{"formula": "NaGaAs", "sg": "C2/m", "case": "(001) surface, 21.3 Å film", "xc": "HSE", "ionization potential [eV]": 3.04}